According to r²SCAN+rVV10, Sr3As4 (Fdd2) has a total magnetic moment per atom of 0.00 μB per atom.

According to HSE06+D3, Li2NbSe2Br (P63/mmc) has a total magnetic moment per atom of 0.00 μB per atom.

At the r²SCAN level, NaTmF4 (P21/m) (remark: 4f moments left out) shows a total magnetic moment per atom of 0.00 μB per atom.

According to r²SCAN+rVV10, Hf3Ni3Sb4 (I-43d) has a total magnetic moment per atom of 0.00 μB per atom.

At the r²SCAN level, Ru9B7P (Pm) shows a total magnetic moment per atom of 0.00 μB per atom.

According to r²SCAN+U, LiFeF3 (Fddd) (remark: the magnetic order is undecided) has a total magnetic moment per atom of 0.80 μB per atom.

At the r²SCAN level, Fe7InN2 (Fm-3m) shows a total magnetic moment per atom of 1.76 μB per atom.

At the r²SCAN level, MnHf3N4 (Pm-3m) shows a total magnetic moment per atom of 0.00 μB per atom.